Within r2SCAN+rVV10, the etch step *Al + *OH + HBr(g) → *Al-Br + H2O(g) (HBr turning OH into H2O) on OH-terminated a-Al$_2$O$_3$, 7.2 OH/nm² (periodic surface cell, 1.11 nm² in area) (remark: not checked against measurements; a higher saddle may lie on the way; a lower path may exist; one patch of a glass that a learned potential made; other bonds change too; the saddle covers only a later part of the step; the surface is metastable, as it has a lower form) is found to have an activation barrier (from the start of the path) of 0.02 eV and a transition-state energy (relative to the separated reactants) of -0.65 eV.

Within ωB97M-V//r2SCAN+rVV10, the reaction Ga(CH3)2* → GaCH3* + CH3* (decomposition of an adsorbed fragment; the group's CH3 moves to a surface Ga atom that is two bonds from its site, and its Ga atom bonds to a surface As atom that is bonded to its site) at a threefold atom at the trench's edge and the dimer atom that it bears (Ga-CH3 and As-Ga(CH3)2) on β2(2×4) GaAs (001) slab with an otherwise bare surface (slab model with a 2.55 nm² lateral cell) (remark: r2SCAN+rVV10 missed its lab check on barriers; the surface rearranged as it relaxed) is found to have an activation barrier of 1.30 eV and a reverse barrier of 0.90 eV.

Within PBE0-D3(BJ) on r2SCAN+rVV10 geometries, the reaction Si-N + H2 → Si-H + H-N of one molecule with one Si-N bond in non-crystalline SiCN hydrogenated to 39 at.% H (cell formula Si$_{36}$N$_{22}$C$_{28}$H$_{54}$) (at the bond giving the lowest saddle point located) (remark: barely checked against measurements; the glass is a bond-switching model; probably about 0.2 eV too low, to judge by coupled cluster on molecules; the attacked bond doesn't fully break) is found to have an activation barrier (from the molecule's lowest state beside the bond) of 1.64 eV.

Within RPBE//r2SCAN+rVV10, the reaction GaCl3(g) → GaCl2* + Cl* (dissociative adsorption; GaCl2 goes to the Ga adatom and Cl to the Ga rest atom) at an adatom and the nearest rest atom (bare Ga and bare Ga) on Ga-adatom-stabilized clean GaN(0001)-(2×2) surface (slab model with a 1.05 nm² lateral cell) (remark: r2SCAN+rVV10 missed its lab check on barriers; the saddle may be that of another motion) is found to have an activation barrier (from the adsorbed state) of 0.41 eV, a transition-state energy (relative to the separated reactants) of -1.46 eV and a reverse barrier of 0.61 eV.

Within optB88-vdW//r2SCAN+rVV10, the reaction C6H11O* + H2 → C6H12O + H* at a full inhibitor layer of 3-hexyne (bound by hexyne + H* → C6H11*; 2.7 per nm²) on amorphous TiO$_2$ film surface with an areal OH density of 4.1/nm² (1.46 nm² of surface per supercell) (remark: r2SCAN+rVV10 missed its lab check on layers' densities and losses; one patch of a glass that a learned potential made) is found to have an activation barrier (from the adsorbed state) of 1.64 eV, a transition-state energy (relative to the separated reactants) of 1.54 eV, a reaction energy (from the separated reactants to the adsorbed products) of 1.27 eV, a reaction energy (from the separated reactants to the separated products) of 2.37 eV and a desorption energy of the gaseous product of 1.10 eV.

Within r2SCAN+rVV10, the reaction O-H* + O-ZnEt* → (O)2Zn* + C2H6 (later ligand exchange; following O-H* + ZnEt2 → O-ZnEt* + C2H6; the grafted Zn is bonded to one O and one OH of the surface) on hydroxylated wurtzite ZnO(0001) (5.6 bridging OH nm⁻²) (slab model with a 1.08 nm² lateral cell) (remark: this method missed its lab check on barriers; may be largely strain; the polar slab has an unscreened field) is found to have an activation barrier of 1.43 eV and a reverse barrier (from the adsorbed products) of 0.74 eV.

The reaction O-H* + SiMe3Cl + MeNH2 → O-SiMe3* + MeNH2·HCl (first ligand exchange) on hydroxylated (101) surface of α-cristobalite SiO$_2$, 4.9 OH nm⁻², all single silanols (slab model with a 1.63 nm² lateral cell) was studied in ωB97M-V//r2SCAN+rVV10 (remark: r2SCAN+rVV10 missed its lab check on barriers), where its activation barrier (from the adsorbed state) equals 0.76 eV, its transition-state energy (relative to the separated reactants) equals -0.60 eV, its reverse barrier (from the adsorbed products) equals 1.61 eV and its overall barrier (largest rise from any state to a later one, desorption included) equals 1.50 eV.

The reaction N-H* + MgCp2 → N-Mg(C5H5)* + CpH (first ligand exchange) on 2×1-reconstructed silicon (100) surface with each dimer capped by one NH$_2$ and one H, every NH$_2$ at the same end along the row (simulation box cross-sectional area: 1.18 nm2) was studied in rev-vdW-DF2//r2SCAN+rVV10 (remark: r2SCAN+rVV10 missed its lab check on barriers), where its activation barrier (from the adsorbed state) equals 0.77 eV, its transition-state energy (relative to the separated reactants) equals -0.16 eV, its reverse barrier (from the adsorbed products) equals 0.33 eV and its overall barrier (largest rise from any state to a later one, desorption included) equals 0.78 eV.

The reaction NH2* + aniline → NHPh* + NH3 (surface group's replacement) on amorphous Si2N2O with 1.7 NH2, 3.4 OH and 3.4 NH per nm² (1.18 nm² cell) was studied in RPBE//r2SCAN+rVV10 (remark: not checked against measurements; a higher saddle may lie on the way; its edge-sharing tetrahedra may be unusually reactive; one patch of a glass that a learned potential made), where its activation barrier (from the adsorbed state) equals 1.91 eV, its transition-state energy (relative to the separated reactants) equals 2.06 eV, its reverse barrier (from the adsorbed products) equals 1.81 eV and its overall barrier (largest rise from any state to a later one, desorption included) equals 2.06 eV.

Within optB88-vdW//r2SCAN+rVV10, the reaction triazole → C2H2N3* + H* (by C-H scission; triazole = 1,2,4-triazole) on bare Mo(110) surface (1.12 nm² of surface per supercell) (remark: r2SCAN+rVV10 missed its lab check on barriers) is found to have an activation barrier (from the adsorbed state) of 0.84 eV and a transition-state energy (relative to the separated reactants) of -1.20 eV.

The reaction O-H* + Mo(MeCp)(CO)2(NO) → O-Mo(CO)2(NO)* + MeCpH (Mo(MeCp)(CO)2(NO) = dicarbonyl(methylcyclopentadienyl)(nitrosyl)molybdenum) on Cu$_2$O(100) with 5.6 bridging OH per 100 Å² (model for the native oxide on copper) (1.43 nm² of surface per supercell) was studied in rev-vdW-DF2//r2SCAN+rVV10 (remark: r2SCAN+rVV10 missed its lab check on barriers), where its activation barrier (from the adsorbed state) equals 1.32 eV and its transition-state energy (relative to the separated reactants) equals 0.60 eV.

The reaction C4H9S* + H2O → BuSH + OH* at a full inhibitor layer of butanethiol (bound by BuSH + OH* → C4H9S* + H2O; 3.0 per nm²) on hydroxylated m-ZrO$_2$($\bar{1}$11) with 4.5 × 10¹⁴ bridging OH/cm² (1.33 nm² of surface per supercell) was studied in rev-vdW-DF2//r2SCAN+rVV10 (remark: r2SCAN+rVV10 missed its lab check on layers' densities and losses), where its activation barrier (from the adsorbed state) equals 0.57 eV, its transition-state energy (relative to the separated reactants) equals -0.22 eV, its reaction energy (from the separated reactants to the adsorbed products) equals -0.42 eV, its reaction energy (from the separated reactants to the separated products) equals 0.51 eV and its desorption energy of the gaseous product equals 0.93 eV.

Within r2SCAN+rVV10, the reaction MoO2Cl2 → MoO2Cl* + Cl* at a full inhibitor layer of acetic acid (bound by AcOH + OH* → C2H3O2* + H2O; 5.7 per nm²) on wurtzite CoO(0001) with 5.7 bridging OH per nm² (a model of cobalt's native oxide) (1.40 nm² cell) (remark: not checked against measurements; from a constrained structure, not a true saddle; its electronic state is in doubt) is found to have an activation barrier (from the adsorbed state) of 0.85 eV.

Within optB88-vdW//r2SCAN+rVV10, the reaction MoO2(acac)* + H2 → MoHO2* + Hacac on β-Si3N4(0001) with 6.0 OH and 6.0 NH per nm², carrying the product of O-H* + MoO2(acac)2 → O-MoO2(acac)* + Hacac (1.50 nm² of surface per supercell) (remark: not checked against measurements; the slab has a lower form) is found to have an activation barrier (from the adsorbed state) of 1.27 eV, a transition-state energy (relative to the separated reactants) of 1.22 eV, a reaction energy (from the separated reactants to the adsorbed products) of 0.92 eV, a reaction energy (from the separated reactants to the separated products) of 1.91 eV and a desorption energy of the gaseous product of 0.98 eV.

Within PBE0-D3(BJ) on r2SCAN+rVV10 geometries, the reaction Si-CH3 + H2O → Si-OH + CH4 of one molecule with one Si-CH3 bond in amorphous porous organosilicate (SiCOH) with a 2:3 molar ratio of methyl groups to silicon (Si$_{27}$C$_{18}$O$_{45}$H$_{54}$ structural model) (scissile bond of 1.84 Å chosen to give a low-energy transition structure, attacked Si center bearing 3 O and 1 C, departing C bearing 3 H and 1 Si, angled 110°, 111° and 111° from that bond) (remark: barely checked against measurements; the glass is a bond-switching model; probably about 0.2 eV too low, to judge by coupled cluster on molecules) is found to have an activation barrier (from the molecule's lowest state beside the bond) of 2.00 eV.

Within r2SCAN+rVV10, the etch step CH3Cl(g) → CH3 (on 1 O) + Cl (on 1 W) (CH3Cl breaking its C-Cl bond) on unmodified (001) face of monoclinic-phase WO$_3$ (periodic surface cell, 1.08 nm² in area) (remark: not checked against measurements) is found to have an activation barrier (from the adsorbed state) of 1.70 eV, a transition-state energy (relative to the separated reactants) of 0.98 eV, a reverse barrier of 1.36 eV and an overall barrier (largest rise from any state to a later one) of 1.70 eV.